{"compound": "diamond (C)", "system": "substitutional osmium atom, charge state +1, S = 1/2, approximately D_2d symmetry", "method": "r2SCAN on HSE06 geometries", "remark": "another electronic state than HSE06's", "total spin-up minus spin-down population of the C atoms [electrons]": 0.31, "total spin-up minus spin-down population of the Os atoms [electrons]": 0.69}
{"compound": "4H-SiC", "system": "calcium replacing silicon, 4H polytype, charge state 0, S = 1, at the quasi-cubic Si site, approximately Cs symmetry", "method": "r2SCAN on HSE06 geometries", "total spin-up minus spin-down population of the C atoms [electrons]": 1.81, "total spin-up minus spin-down population of the Ca atoms [electrons]": 0.14, "total spin-up minus spin-down population of the Si atoms [electrons]": 0.04}